Simulation summary

Compound & Symmetry & Case & Functional & Remark & Result \\
\hline
monoclinic zirconia & P2$_1$/c, monoclinic & Zr-site Ge paired with F at an interstitial site, charge -1, on the O site with 3 Zr at 2.05 to 2.16 Å, atom: O with 1 Ge at 1.83 Å and 3 Zr at 2.26 to 2.44 Å, 1.8 Å from the defect & PBEsol ΔSCF on r2SCAN geometries & such values missed their lab check & ΔE$_B$(O 1s) relative to the same site in the perfect lattice 0.50 eV; O 1s core-level binding energy shift relative to the average over O sites in the perfect crystal 0.73 eV \\
AlHf$_3$N & Cmcm, orthorhombic & r2SCAN structure, axes a < c < b & HSE06 hybrid DFT & - & ballistic-limit conductance per cross-sectional area, current crossing the (111) plane 0.668 ×10¹⁵ S/m² \\
isolated neutral Ni–Au atom pair & - & lowest electronic state found & scalar-relativistic r2SCAN & - & energy of the HOMO with the atoms 0.35 Å apart -1.78 eV; energy of the HOMO with the atoms 0.4 Å apart -2.17 eV; energy of the HOMO with the atoms 0.45 Å apart -2.71 eV; energy of the HOMO with the atoms 0.5 Å apart -4.24 eV; energy of the HOMO with the atoms 0.6 Å apart -5.74 eV; energy of the HOMO with the atoms 0.7 Å apart -5.39 eV \\
the gas-phase dissociative ionization e⁻ + NiCl2(NH3) → NiCl2⁺ + NH3 + 2 e⁻ & - & - & PBE0-D3(BJ)//ωB97X-D3(BJ) & not checked against measurements; a ground state's spin is unsure & 0 K thermochemical threshold energy 12.46 eV \\
reaction CHF$_2$CHF(g) + e⁻ → CHF$_2$CF⁻(g) + H(g) & - & parent molecule: 1,2,2-trifluoroethyl radical & r2SCAN-D4//ωB97X-D3(BJ) & not checked against measurements & 0 K thermochemical threshold energy 2.60 eV \\
gaseous InMe(dmp) & - & name: (3-dimethylaminopropyl)(methyl)indium & ωB97M-V//ωB97X-D3(BJ) & - & root-mean-square radius of the excess electron's orbital at the optimized anion geometry 2.3 Å \\
α-quartz SiO2 & P3221 & Pd on Si's site, net spin 1 μB at charge -1 and 0 μB at charge -2, in a metastable form at charge -1 & HSE06 hybrid DFT & a lower state was found; such values missed their lab check & reorganisation energy λ for q = -1, starting at the q = -2 equilibrium geometry 1.18 eV; HR factor, q = -1, starting at the q = -2 geometry 46; effective vibrational energy ħΩ of the charge -1 state along the -1/-2 configuration coordinate 19 meV; reorganisation energy λ for q = -2, starting at the q = -1 equilibrium geometry 1.20 eV; HR factor, q = -2, starting at the q = -1 geometry 38; effective vibrational energy ħΩ of the charge -2 state along the -1/-2 configuration coordinate 25 meV \\
gas-phase reaction ReCp(CO)2(PMe3) → ReCp(CO)(PMe3) + CO & - & - & a collision-limit estimate on ωB97M-V//PBE0-D3(BJ) & not checked against measurements; a ground state's spin is unsure & log10 of the upper limit to the high-pressure-limit rate constant (s⁻¹) at 200 °C -14.2; log10 of the upper limit to the high-pressure-limit rate constant (s⁻¹) at 300 °C -8.5; log10 of the upper limit to the high-pressure-limit rate constant (s⁻¹) at 400 °C -4.5 \\